Q: What does r2SCAN+rVV10 give for a neutral O vacancy (site 1 of 5) in Ba2NiTe4O10Cl2 (space group P-1) (38-atom cell)?
A: The total spin moment per cell is 4 Bohr magnetons and the largest atomic spin magnetic moment is 1.655 Bohr magnetons.

Q: What does PET-OMAD-S (machine-learned potential) give for As6 Mo1 Nb3 (space group Cm, No. 8)?
A: The E_f is -0.42 eV/atom.

Task: estimate the MACE-MPA-0 (machine-learned potential) result for Sc1 Ti5 Zn7 (space group R3m, No. 160).
Answer: E_f -0.16 eV/atom

Task: estimate the optB88-vdW result for SrCa2Cu9 (space group C2/m) (remark: doubtful: it includes the strain energy of another functional's geometry).
Answer: E_f -0.15 eV/atom